Simulation summary

Zr3NbPd2 (P4/mmm) / r2SCAN / optical absorption per unit volume of a small spherical particle in water between 400 and 700 nm: 19 μm²/μm³ / optical absorption per unit volume of a small spherical particle in water between 700 and 1350 nm: 3.6 μm²/μm³
LaRhCuSn2 (P4/nmm) / r2SCAN / optical absorption per unit volume of a small spherical particle in water between 400 and 700 nm: 22 μm²/μm³ / optical absorption per unit volume of a small spherical particle in water between 700 and 1350 nm: 6.9 μm²/μm³
BaRhIn2 (Cmcm) / r2SCAN / optical absorption per unit volume of a small spherical particle in water between 400 and 700 nm: 22 μm²/μm³ / optical absorption per unit volume of a small spherical particle in water between 700 and 1350 nm: 6.7 μm²/μm³
Sr3Cu3Zn (Cmcm) / r2SCAN / optical absorption per unit volume of a small spherical particle in water between 400 and 700 nm: 36 μm²/μm³ / optical absorption per unit volume of a small spherical particle in water between 700 and 1350 nm: 4.5 μm²/μm³
Sc4OsHg3 (P4/mmm) / r2SCAN / optical absorption per unit volume of a small spherical particle in water between 400 and 700 nm: 15 μm²/μm³ / optical absorption per unit volume of a small spherical particle in water between 700 and 1350 nm: 7.7 μm²/μm³
tetragonal Sc3GeN (P4/mbm) / r2SCAN / optical absorption per unit volume of a small spherical particle in water between 400 and 700 nm: 13 μm²/μm³ / optical absorption per unit volume of a small spherical particle in water between 700 and 1350 nm: 8.2 μm²/μm³
rhombohedral Ga2Cu4Sc (R-3m) / r2SCAN / optical absorption per unit volume of a small spherical particle in water between 400 and 700 nm: 26 μm²/μm³ / optical absorption per unit volume of a small spherical particle in water between 700 and 1350 nm: 2.9 μm²/μm³
cubic InRh3C (Pm-3m) / r2SCAN / optical absorption per unit volume of a small spherical particle in water between 400 and 700 nm: 14 μm²/μm³ / optical absorption per unit volume of a small spherical particle in water between 700 and 1350 nm: 3.7 μm²/μm³
rhombohedral Al5Zn12Sr2 (R-3m) / r2SCAN / optical absorption per unit volume of a small spherical particle in water between 400 and 700 nm: 7.5 μm²/μm³ / optical absorption per unit volume of a small spherical particle in water between 700 and 1350 nm: 2.4 μm²/μm³
cubic PdRhTiMg (F-43m) / r2SCAN / optical absorption per unit volume of a small spherical particle in water between 400 and 700 nm: 14 μm²/μm³ / optical absorption per unit volume of a small spherical particle in water between 700 and 1350 nm: 6.8 μm²/μm³
monoclinic BiPd6Sr2 (C2/m) / r2SCAN / optical absorption per unit volume of a small spherical particle in water between 400 and 700 nm: 23 μm²/μm³ / optical absorption per unit volume of a small spherical particle in water between 700 and 1350 nm: 6.4 μm²/μm³
monoclinic Ga2Pd8P (C2/m) / r2SCAN / optical absorption per unit volume of a small spherical particle in water between 400 and 700 nm: 18 μm²/μm³ / optical absorption per unit volume of a small spherical particle in water between 700 and 1350 nm: 5.4 μm²/μm³
tetragonal ZnRh4Zr5 (P4/mmm) / r2SCAN / optical absorption per unit volume of a small spherical particle in water between 400 and 700 nm: 18 μm²/μm³ / optical absorption per unit volume of a small spherical particle in water between 700 and 1350 nm: 5.2 μm²/μm³
Au3GeBi2 (Imm2) / r2SCAN / optical absorption per unit volume of a small spherical particle in water between 400 and 700 nm: 10 μm²/μm³ / optical absorption per unit volume of a small spherical particle in water between 700 and 1350 nm: 2.6 μm²/μm³
Y6Bi5Sb (C2/m) / r²SCAN+rVV10 / optical absorption per unit volume of a small spherical particle in water between 400 and 700 nm: 12 μm²/μm³ / optical absorption per unit volume of a small spherical particle in water between 700 and 1350 nm: 4.1 μm²/μm³
Mg5Cu4 (C2/m) / r2SCAN / optical absorption per unit volume of a small spherical particle in water between 400 and 700 nm: 12 μm²/μm³ / optical absorption per unit volume of a small spherical particle in water between 700 and 1350 nm: 3.9 μm²/μm³